- TiPt2Ga [Pmmn], Va(Ga)[0] center, 32-atom cell, from the pure elements: r2SCAN+SOC (remark: doubtful: it includes the strain energy of another functional's geometry) E_form 1.1 eV
- TiTaSn4 [I4/mcm], Sn(i)[0] center, 24-atom cell, from the pure elements: DFT-r2SCAN E_form 2.1 eV
- CdO [I4/m], neutral Cd vacancy, 24-atom cell, Cd-rich: DFT-HSE06 (remark: doubtful: it includes the strain energy of another functional's geometry) E_form 5.4 eV
- Mg3AuZn8 [Cm], Zn(Mg)[0] center (next to 1 Au, 3 Mg and 12 Zn), 36-atom cell, from the pure elements: PET-OMAD-S (machine-learned potential) E_form 0.6 eV
- Al6P2As3Sb [P3m1], P(As)[0] center (site 3 of 3), 48-atom cell, from the pure elements: DFT-r2SCAN E_form -0.2 eV
- Co3Ni3In2 [Amm2], In(Ni)[0] center (site 1 of 2), 32-atom cell, from the pure elements: DFT-PBEsol E_form 0.8 eV
- Mg2Pd3Si [R-3m], neutral Pd-on-Si antisite, 24-atom cell, from the pure elements: DFT-PBEsol E_form 2.0 eV
- LiVF4 [Cmmm], neutral V vacancy, 24-atom cell, from the pure elements: DFT-PBEsol E_form 5.1 eV
- YCuSi [P-6m2], neutral Si vacancy, 36-atom cell, from the pure elements: DFT-r2SCAN E_form 2.7 eV
- Sc4IrAg3 [R-3m], Va(Sc)[0] center (next to 5 Ag, 3 Ir and 6 Sc), 32-atom cell, from the pure elements: DFT-r2SCAN (remark: doubtful) E_form 2.3 eV
- Ti4BTe2 [I4/m], B(i)[0] center, 28-atom cell, from the pure elements: DFT-r2SCAN E_form 0.0 eV
- ScPt3Al2 [P63/mmc], neutral Sc-on-Al antisite, 48-atom cell, from the pure elements: MACE-MPA-0 (machine-learned potential) E_form 0.1 eV
- Y2TaNbSi2 [P-4m2], Ta(i)[0] center, 24-atom cell, from the pure elements: MACE-MPA-0 (machine-learned potential) E_form 4.3 eV
- MgZn3S2Se2 [R3m], neutral S vacancy (next to 4 Zn), 32-atom cell, from the pure elements: DFT-HSE06 (remark: doubtful: it includes the strain energy of another functional's geometry) E_form 3.9 eV
- Hf2Al2Si2C5 [R3m], Al(Hf)[0] center (6-fold site), 44-atom cell, from the pure elements: DFT-HSE06 (remark: doubtful: it includes the strain energy of another functional's geometry) E_form 3.0 eV
- Nb2PtNi [I4/mmm], Nb(Ni)[0] center, 36-atom cell, from the pure elements: DFT-PBEsol E_form 1.2 eV
- MgCd2ZnS4 [I-4], Zn(Cd)[0] center (site 2 of 2), 32-atom cell, from the pure elements: DFT-HSE06 (remark: doubtful: it includes the strain energy of another functional's geometry) E_form -0.3 eV
- Sr6Sn2O [P21/c], Va(Sr)[0] center (site 2 of 3), 36-atom cell, from the pure elements: DFT-r2SCAN (remark: doubtful) E_form 0.6 eV
- Sr4MoAlO8 [Cmmm], Va(Sr)[0] center (site 1 of 2), 28-atom cell, from the pure elements: BEEF-vdW (remark: doubtful: it includes the strain energy of another functional's geometry) E_form 3.8 eV
- In6Ga [C2/m], H(i)[0] center, 28-atom cell, In-rich: MS-PBEl (remark: doubtful: it includes the strain energy of another functional's geometry) E_form 0.9 eV
- Li4Sr3Si2N6 [C2/m], Li(i)[0] center, 45-atom cell, from the pure elements: r2SCAN+rVV10 (remark: doubtful: it includes the strain energy of another functional's geometry) E_form 2.2 eV
- YAuO2 [P63/mmc], neutral O interstitial, 32-atom cell, from the pure elements: SevenNet-0+D3(BJ) (machine-learned potential) E_form -0.1 eV
- Ba3RuN3 [P63/m], N(i)[0] center, 28-atom cell, from the pure elements: r2SCAN+SOC (remark: doubtful: it includes the strain energy of another functional's geometry) E_form -0.4 eV
- Pd5Cu2Sb [C2/m], Va(Cu)[0] center, 32-atom cell, from the pure elements: PET-OMat-S (machine-learned potential) E_form 1.2 eV